Computed values

YbB₆ (Pm3̄m); DFT-PBEsol; volume per atom 9.8 A^3/atom
ordered V₂Mo₀.₇₅W₀.₂₅Ni (I4/mmm); r2SCAN+rVV10; volume per atom 13.0 A^3/atom
ordered PtTe₀.₅Se₁.₅ (Pmc2₁); DFT-PBEsol; volume per atom 21.0 A^3/atom
Ba₂LaRuS₃O₃ (Fmm2); DFT-r2SCAN; volume per atom 20.9 A^3/atom
HfZrMoIr (F4̄3m); DFT-HSE06; volume per atom 17.6 A^3/atom
LaYAgAl (F4̄3m); DFT-r2SCAN; volume per atom 26.3 A^3/atom
HfAu₄Hg (C2/m); DFT-r2SCAN (remark: doubtful: it relaxed to a cell whose proportions differ from the given one's by over 8%); volume per atom 18.9 A^3/atom
Tl₂ZrCl₄Br₂ (C2/m); DFT-PBEsol; volume per atom 29.2 A^3/atom
Sc₂Ta₅VRu₈ (I4/mmm); DFT-r2SCAN; volume per atom 15.5 A^3/atom
CdSn₃Te₄ (P4/mmm); MACE-MPA-0 (machine-learned potential); volume per atom 31.8 A^3/atom
HgMoNi₂ (P4/mmm); DFT-HSE06; volume per atom 13.9 A^3/atom
Zr₂ZnIn (P4/mmm); DFT-PBEsol; volume per atom 19.5 A^3/atom